First-principles data

Crystal & Symmetry & Case & Method & Remark & Formation energy [eV per atom] \\
\hline
Tl$_{2}$KAsO$_{4}$ & I$\bar{4}$2m, no. 121 & - & PBE+D3(BJ) & doubtful: it includes the strain energy of another functional's geometry & -1.21 \\
Ca2Ag2CTe & P-6m2 & - & PET-OMat-S (machine-learned potential) & - & 0.08 \\
InAgOSe & I2$_{1}$2$_{1}$2$_{1}$, no. 24 & - & MACE-MPA-0 (machine-learned potential) & - & -0.66 \\
Os$_{2}$Sc$_{2}$O$_{7}$ & Fd$\bar{3}$m, no. 227 & - & r2SCAN & - & -2.23 \\
HfSSe & - & two-dimensional crystal & PET-OMat-S (machine-learned potential) & - & -1.47 \\
ZrHfSiGe & Pmm2, no. 25 & - & PBE & - & -0.52 \\
Ti$_{2}$TaBa$_{3}$O$_{9}$ & P4/mmm, no. 123 & - & PBE & - & -3.05 \\
ordered MoS$_{0.25}$Se$_{1.75}$ & Pm, no. 6 & - & PBE+D3(BJ) & - & -0.72 \\
AuRhRb$_{4}$C$_{4}$ & P$\bar{3}$m1, no. 164 & - & PBE & - & 0.07 \\
ordered MgS$_{0.8}$Se$_{0.2}$ & I$\bar{4}$m2, no. 119 & - & LDA & - & -1.48 \\
Cr3MnSi4 & R3 & - & LAK & doubtful: it includes the strain energy of another functional's geometry & 0.00 \\
Ni2CoPtAl4 & P4/mmm & - & r2SCAN & - & -0.72 \\